* Cu5W (space group P6_322, No. 182), (10-10) surface plane, 11.7 Å thin film: PBE work function φ 4.22 eV
* cubic ZrOS, (001) surface plane, 5.7 Å thin film: LDA (remark: doubtful: it includes the strain energy of another functional's geometry) surface energy 1.36 J/m²
* NbReSi (space group P-62m): revPBE electronic density of states near the Fermi level (within about 0.4 eV) 0.578 states/eV per atom
* C (space group Fmmm, No. 69), substitutional nitrogen atom (NC), 1-in-48 replacement: SCAN (remark: doubtful: it includes the strain energy of another functional's geometry) substitutional energy 0.46 eV